First-principles data

Experiment gives FeSi (P213) a density of 6.1 g/cm³. Within r2SCAN meta-GGA, B2 iron monosilicide is found to have a density of 6.87 g cm⁻³, an atomization energy per atom of 4.94 eV atom⁻¹ and a N(E<sub>F</sub>) of 0.129 per eV per atom.

Within r2SCAN meta-GGA, Na<sub>2</sub>CdS<sub>2</sub> [P-4m2, tetragonal] is found to have a density of 3.41 g cm⁻³ and an atomization energy per atom of 2.90 eV atom⁻¹.